Simulation summary

| compound | system | theory | remark | core-level O 1s binding energy (from the vacuum level of the adsorbate-free surface, calibrated to one measured line) [eV] | core-level O 1s binding-energy shift (relative to the substrate's own line) [eV] |
|---|---|---|---|---|---|
| hydroxylated α-cristobalite SiO2(101) (single silanols, 4.9 OH/nm²) | surface O atom (bonded to H and Si, and to Hf of the adsorbate; 0.3 Å below the adsorbate-free surface's top heavy atom; one of 2 alike) beside intact adsorbed Hf(OMe)4, adsorbed at a surface density of 0.61 × 10¹⁴ per cm² | HSE06 ΔSCF on r²SCAN+rVV10 geometries | its lab check passed, but had no case like this | 539.20 | 1.25 |